* As₂Ga₇P₅ (R3m, rhombohedral), constrained to the Al₇P₅As₂ lattice: HSE06 calculated energy gap 1.93 eV
* NaLaHfO4 (P4/nmm), on the lattice of NaLaTiO4: HSE06 calculated energy gap 4.76 eV
* SrPb2Bi (P4/mmm): sX-LDA calculated energy gap 0.00 eV
* CuZnHgBO4 (I-4): HSE06 calculated energy gap 0.00 eV
* PtS₄Se₂Zr₂ (P3m1, trigonal): HSE06+D3(BJ) calculated energy gap 0.96 eV
* Al₂BaSn₃ (P6/mmm, hexagonal): r²SCAN+SOC calculated energy gap 0.00 eV
* PtSiS (Pca21): LAK calculated energy gap 1.70 eV
* Cd₂SSe₃TeZn₃ (Cm, monoclinic), constrained to the Mg₂Zn₃Se₃TeS lattice: HSE06 calculated energy gap 1.50 eV
* HfS₄Zr (P2/m, monoclinic): CAM-B3LYP calculated energy gap 4.42 eV
* Mo₅Zr (Cmmm, orthorhombic): HISS calculated energy gap 0.00 eV
* rock-salt BaTe (Fm-3m), +3% biaxial strain in the (110) plane: PBEsol calculated energy gap 1.38 eV
* BeZnB (F-43m): HISS calculated energy gap 0.00 eV